DFT results

SnCO2Cl (space group C2/m) / r2SCAN meta-GGA / static dielectric constant: 9.6
tetragonal Ca₄AsTe₂Cl (space group I4/mmm) / r2SCAN meta-GGA / static dielectric constant: 16.6